DFT results

1. 3C-SiC, substitutional vanadium on the Si site, total spin moment of 0 μB in the +1 charge state and 1 μB in the 0 charge state: HISS + one-dimensional multiphonon theory with HSE06 coupling (remark: other routes probably dominate; such values missed their lab check badly, and real capture can be far faster) σ_p (direct multiphonon, 300 K, q = 0) 7.4e-23 cm²